Computed values

With r²SCAN+rVV10+SOC, we obtain for substitutional lead on the platinum site (8-fold site) in Pt$_2$Te (C2/m) (1 in 24) (remark: doubtful: it includes the strain energy of another functional's geometry) a substitution energy of 0.7 eV.